P1 Se1 Zr1 (Immm, no. 71) was studied in optPBE-vdW, where its formation energy equals -1.18 eV per atom. Y2TiNiCu2Al3 (Amm2) was studied in HSE06, where its formation energy equals -0.45 eV per atom. Within LDA, CrB-type zirconium monosilicide is found to have a formation energy of -1.03 eV per atom. In the lab, ZrSi (orthorhombic) shows a formation enthalpy of -35.4 kcal/mol, or -0.768 eV/atom. Br2 Cl2 Ge1 In2 (Immm, no. 71) was studied in rVV10, where its formation energy equals -0.96 eV per atom. Within LDA, Cu2 Y3 (Cmmm, no. 65) (remark: doubtful: it includes the strain energy of another functional's geometry) is found to have a formation energy of -0.13 eV per atom. Ni1 Pt1 Ru2 (Pmmm, no. 47) was studied in HSE06 (remark: doubtful: it includes the strain energy of another functional's geometry), where its formation energy equals 0.18 eV per atom. CdZn7S5Se3 (P3m1) was studied in N12, where its formation energy equals -0.68 eV per atom. Within HSE06, Ga1 Si1 Zr4 (I422, no. 97) is found to have a formation energy of -0.70 eV per atom. Within PBEsol, In2 Y1 Zn1 (P4/mmm, no. 123) is found to have a formation energy of -0.43 eV per atom. Within r2SCAN+rVV10, CaY2SnO6 (R3) is found to have a formation energy of -3.20 eV per atom. Within HSE06, Cu1 Ga2 Li1 S1 Se3 (Cm, no. 8) is found to have a formation energy of -0.85 eV per atom. Ta3B2S (P63/mmc) was studied in MACE-MPA-0 (machine-learned potential), where its formation energy equals -0.78 eV per atom. Ag2 Ba3 Cu1 O6 (C2/m, no. 12) was studied in PBEsol, where its formation energy equals -1.57 eV per atom. Au2SiS3 (Cmc21) was studied in PBEsol, where its formation energy equals -0.30 eV per atom. Within OFR2, As1 Ga4 In1 P4 (R3m, no. 160) (remark: doubtful: it includes the strain energy of another functional's geometry) is found to have a formation energy of -0.40 eV per atom. Hf3VC4 (Pm-3m) was studied in RPA@r2SCAN, where its formation energy equals -0.79 eV per atom. Ag1 Ga1 Ir1 Rh1 (F-43m, no. 216) was studied in MS2 (remark: doubtful: it includes the strain energy of another functional's geometry), where its formation energy equals -0.02 eV per atom. Al4 S3 Se1 (Cm, no. 8) was studied in LDA, where its formation energy equals -0.91 eV per atom. Within PET-MAD-S 1.6 (machine-learned potential), Al1 As6 In6 P1 (R3m, no. 160) is found to have a formation energy of -0.40 eV per atom. Li2CuAs (P63/mmc) was studied in vdW-DF3-opt1, where its formation energy equals -0.53 eV per atom. CdPb2SnTe4 (P2/m) was studied in PBEsol, where its formation energy equals -0.32 eV per atom. Au1 Hf4 Rh1 (P4/mmm, no. 123) was studied in PET-MAD-S 1.6 (machine-learned potential), where its formation energy equals -0.54 eV per atom. Within HSE06, As1 Ca4 Cs1 P2 (P4/mmm, no. 123) is found to have a formation energy of -0.99 eV per atom. Al3 Ga2 Sb5 (R3m, no. 160) was studied in rev-vdW-DF2 (remark: doubtful: it includes the strain energy of another functional's geometry), where its formation energy equals -0.14 eV per atom. Br1 I5 K2 Li1 Sc1 (Cm, no. 8) was studied in LDA (remark: doubtful: it includes the strain energy of another functional's geometry), where its formation energy equals -1.69 eV per atom. Within PBEsol, Lu2 O7 Pb2 (Fd-3m, no. 227) is found to have a formation energy of -2.10 eV per atom. La4 Sc1 (R-3m, no. 166) was studied in r2SCAN, where its formation energy equals 0.05 eV per atom. Ca2 Pd1 Pt1 (Fm-3m, no. 225) was studied in LDA, where its formation energy equals -0.76 eV per atom. Within HSE06, Ga2 S1 Si1 (I-42d, no. 122) is found to have a formation energy of -0.32 eV per atom. Within HSE06, Al2 Ga2 N5 Sc1 (R3m, no. 160) is found to have a formation energy of -1.10 eV per atom. Within HSE06, Ge6 Pb1 Si1 (P3m1, no. 156) (remark: doubtful: it includes the strain energy of another functional's geometry) is found to have a formation energy of 0.15 eV per atom. Bi1 Ga3 In1 P3 (R3m, no. 160) was studied in PBEsol, where its formation energy equals -0.15 eV per atom.